Computed values

tetragonal Zr2Ag (I4/mmm, No. 139); PBEsol; formation energy: -0.12 eV/atom
hexagonal Co2Si (P63/mmc, No. 194), at 16 GPa; PBEsol; lattice constant a: 3.783 Å; lattice constant c: 4.724 Å; density: 8.280 g/cm³; mean distance to the nearest neighbour: 2.243 Å; shortest distance from Co to its first shell of neighbours: 2.184 Å; longest distance from Co to its first shell of neighbours: 2.483 Å [measured: Co2Si (Pnma) at ambient pressure: density 7.28 g/cm³ (273 K)]